DFT results

Task: estimate the HISS result for ordered LaGe0.25Si0.75 (Pmm2, no. 25) (biaxial ε_∥ = +1.5%, (001) plane).
Answer: electronic density of states near the Fermi level (within about 0.2 eV) 0.644 states/eV per atom, strain energy 6.228 meV/atom and avg. in-plane stress (+ = tension) 2.523 GPa

Task: estimate the vdW-DF2 result for Bi1 P4 Sb3 Te4 (P1, no. 1) (remark: doubtful: it relaxed to a cell whose proportions differ from the given one's by over 8%).
Answer: directionally averaged hole effective mass (harmonic mean) 0.668 mₑ, Hill shear modulus 5.76 GPa, E_VRH 15.24 GPa and Poisson's ratio (Hill) 0.322

Q: What does r²SCAN0 give for Cu2 Ge1 S1 Se2 (Cmc21, no. 36) ([100]–[010] shear strain: +1.12%)?
A: The computed minimum direct energy gap is 1.976 eV.

Task: estimate the MACE-MPA-0 (machine-learned potential) result for H4 P2 Yb1 (I41/amd, no. 141).
Answer: formation energy -0.31 eV/atom

Task: estimate the PBEsol result for Bi1 Sb3 Ti2 (Fmm2, no. 42).
Answer: electronic density of states near the Fermi level (within about 0.2 eV) 0.368 states/eV per atom

Task: estimate the RPA@r²SCAN result for ordered Ta0.5Nb0.5 (Pmm2, no. 25).
Answer: configurational energy (Fd-3m ordering taken as zero) 0.084 meV/atom

Q: What does r2SCAN give for C2 Pd5 Pt1 (C2, no. 5)?
A: The formation energy is 0.15 eV/atom.

Q: What does PBEsol give for Al2 Cu5 (I4/mmm, no. 139) (at 2.5 gigapascals)?
A: The reflectivity at 589 nm is 65.53 %, the real refractive index (589 nm) is 1.359, the extinction coefficient at 589 nm is 3.195, the real refractive index (193 nm) is 1.260 and the extinction coefficient at 193 nm is 1.948.